First-principles data

Formula, Space group, System, Functional, Surface energy [J/m²]
Mn3N, P6322, (10-10) surface plane, r2SCAN+rVV10, 1.78
CoNb4Si, P4/mcc, "(332) surface plane, no spin", DFT-PBEsol, 2.74
CoSrN, P42/mmc, (101) surface plane, DFT-r2SCAN, 1.14
Mn2CaF6, P42/mnm, (110) surface plane, r2SCAN+U, 0.56
Zn6Ni6Y, Immm, "(101) surface plane, no spin", DFT-r2SCAN, 1.63
SnTi2O6, P-31m, (21-31) surface plane, r2SCAN+U+rVV10, 1.42
PtMn3, P63/mmc, (10-13) surface plane, DFT-r2SCAN, 1.74
Al2SbAs, P-4m2, (113) surface, r2SCAN+rVV10, 0.91
CuAsTe, Pbcn, (001) surface plane, DFT-r2SCAN, 0.33
Ti4C3O, R-3m, (01-18) surface plane, DFT-r2SCAN, 1.66
ZnPdTi4, P4/mmm, (110) surface plane, DFT-r2SCAN, 2.10
Nb4Sr4O11, P4/mmm, (001) surface plane, DFT-r2SCAN, 1.07